First-principles data

DD-PBE0 on HSE06 geometries gives the carbon–strontium complex (CO–SrZr) in monoclinic ZrO2 [P21/c] (charge -1, spin 1/2, on the O site with 3 Zr at a mean 2.09 Å, about C1 symmetry, nucleus: Zr with 6 O at 2.04 to 2.32 Å and 1 C at 2.27 Å, 2.27 Å from the atom with the most spin) (remark: the sign means little, as η is near 1) a ⁹¹Zr quadrupole coupling constant CQ of 30.0 MHz.